DFT results

amorphous phase of InGaZnO4 (270 K/ps quench), O atom (bonded to 2 In and 1 Zn; 3.32 Å from the defect) at interstitial H (charge +1; as a hydroxyl; nearest metals Zn at 2.3 Å, In at 2.5 Å, Zn at 2.8 Å, In at 2.9 Å and Zn at 3.1 Å)
functional: HSE06 on r2SCAN geometries
remark: such values missed their lab check; a learned potential made the glass
C_Q (e²qQ/h) of ¹⁷O: 5.28 MHz

amorphous In-Ga-Zn oxide (In:Ga:Zn = 1:3:2), O atom (bonded to 2 Ga and 1 Zn at 1.84 to 1.90 Å), defect-free, quenched sample 1
functional: r2SCAN with semicore states
remark: such values missed their lab check; a learned potential made the glass
C_Q (e²qQ/h) of ¹⁷O: 5.26 MHz